At the LDA level, a (001) superlattice of perovskite SrTiO3 and CaTiO3 (1 and 3 cation planes in turn, stress-free, space group Pmc21, pseudocubic axes a ≤ b, single domain at 0 K and fixed strain) (remark: the same calculation in r2SCAN+rVV10 missed its lab check; functionals disagree over twofold along one direction; the cell is polar, so this may be a frozen ferroelectric's response; omits the quantum motion that keeps real SrTiO3 non-polar) shows a mean static permittivity of 250, a static permittivity normal to the layers of 199, a static permittivity along a of 275, a static permittivity along b of 275 and a static permittivity along c of 199.

At the LDA level, a TiO$_{2}$/HfO$_{2}$ superlattice (anatase structure, (001) orientation) (5 and 1 cation planes in turn, stress-free, space group C2221, the ideal anatase cell's axes a ≤ b, single domain at 0 K and fixed strain) (remark: the same calculation in r2SCAN+rVV10 missed its lab check; functionals disagree on whether it's polar) shows a mean static permittivity of 64.2, a static permittivity normal to the layers of 21.6, a static permittivity along a of 85.5, a static permittivity along b of 85.5 and a static permittivity along c of 21.6.

According to HSE06, polar o-Hf$_{0.5}$Zr$_{0.5}$O$_{2}$ co-doped on the cation sublattice with La (6.25%) and W (3.12%) (no applied stress, one SQS realization with cell contents Zr$_{15}$Hf$_{14}$La$_{2}$WO$_{64}$) has a mean static permittivity (at fixed strain) of 26.1, a static permittivity along the long axis a (at fixed strain) of 21.4, a static permittivity along b (at fixed strain) of 29.1 and a static permittivity along the polar axis c (at fixed strain) of 27.8.

At the PBEsol level, polar orthorhombic (Pca21) HfO$_{2}$ with S on 6.25% of the anion sites (Hf$_{32}$O$_{60}$S$_{4}$ supercell, cell shape and volume relaxed to zero stress) shows a mean static permittivity (at fixed strain) of 25.5, a static permittivity along the long axis a (at fixed strain) of 22.0, a static permittivity along b (at fixed strain) of 25.9 and a static permittivity along the polar axis c (at fixed strain) of 28.6.

At the r²SCAN level, tetragonal (P42/nmc) ZrO$_{2}$:N,Cl with anion-site concentrations of 3.12% N and 3.12% Cl (Zr$_{32}$O$_{60}$N$_{2}$Cl$_{2}$ supercell, cell shape and volume relaxed to zero stress) (remark: the same calculation in r2SCAN+rVV10 missed its lab check; the tetragonal cell is distorted, and is tetragonal only on average; linear only in small fields; functionals disagree widely) shows a mean static permittivity (at fixed strain) of 63.1, a lowest principal static permittivity (at fixed strain) of 20.8, a middle principal static permittivity (at fixed strain) of 49.2 and a highest principal static permittivity (at fixed strain) of 119.5.

According to r²SCAN, tetragonal (P42/nmc) Hf0.5Zr0.5O2 with Mg on 6.25% of the cation sites and W on 6.25% of the cation sites (stress-free, one quasi-random Hf14Zr14Mg2W2O64 cell) (remark: the same calculation in r2SCAN+rVV10 missed its lab check; the tetragonal cell is distorted, and is tetragonal only on average) has a mean static permittivity (at fixed strain) of 47.7, a lowest principal static permittivity (at fixed strain) of 19.3, a middle principal static permittivity (at fixed strain) of 50.2 and a highest principal static permittivity (at fixed strain) of 73.7.

At the LDA level, perovskite BaTiO3 with 2 K for Ba and 2 Nb for Ti in 8 formula units (one quasi-random cell, stress-free, space group Cm, pseudocubic axes a ≤ b ≤ c, single domain at 0 K and fixed strain) (remark: the same calculation in r2SCAN+rVV10 missed its lab check; the cell is polar, so this may be a frozen ferroelectric's response) shows a mean static permittivity of 85.9, a static permittivity along a of 105, a static permittivity along b of 105 and a static permittivity along c of 48.6.

According to PBEsol, Zr- and O-deficient BaZrO$_{3}$ perovskite (1 V_Zr and 2 V_O in 8 formula units) (lowest-energy configuration found, zero stress, space group Pm, pseudocubic axes a ≤ b ≤ c, single-domain response at 0 K and constant strain) (remark: the same calculation in r2SCAN+rVV10 missed its lab check; the cell is polar, so this may be a frozen ferroelectric's response; its symmetry isn't settled) has a mean static permittivity of 62.9, a static permittivity along a of 74.7, a static permittivity along b of 71.5 and a static permittivity along c of 42.5.